Computed values

Q: What does r2SCAN with HSE06 band edges give for N on Al's site in GaAlN2 (space group I-42d)?
A: The transition level above valence band (-1/-2) is 4.16 eV and the transition level below conduction band (-1/-2) is 0.08 eV.

Q: What does DD-RSH-CAM give for a silver-site vacancy in BaAgScS3 (space group Pnma)?
A: The transition level above valence band (0/-1) is 0.36 eV and the transition level below conduction band (0/-1) is 1.98 eV.

Q: What does r²SCAN give for Ba2Cu3O5 (space group Cmmm)?
A: The energy above hull is 29 meV/atom, the cohesive energy is 4.61 eV/atom and the density is 6.06 g/cm³.

Task: estimate the r²SCAN result for the (0001) face of BaHfSi3O9 (space group P-6c2) (terminated by half a plane of BaHf, with 3 O beneath, from the bulk band edges).
Answer: electron affinity -1.59 eV

Task: estimate the r2SCAN+U result for the (001) surface of SnVO(PO4) (space group P-1) (ending in SnO over O).
Answer: outer atoms move out from slab middle (Sn) -0.07 Å and outer atoms move out from slab middle (O) 0.02 Å

Task: estimate the r²SCAN result for the (001) face of BaPtAuSn2 (space group P4/nmm) (terminated by half a plane of Ba, with Sn beneath).
Answer: work function 2.09 eV

Q: What does r²SCAN give for the (10-10) face of CaZnGe (space group P-6m2) (terminated by half a plane of Ca, with Zn2Ge beneath)?
A: The work function is 2.74 eV.

Task: estimate the r2SCAN+rVV10 result for the (001) face of BaCaGeS4 (space group P21/m) (Ba-terminated, with S beneath).
Answer: tensile surface stress averaged over directions 0.2 N/m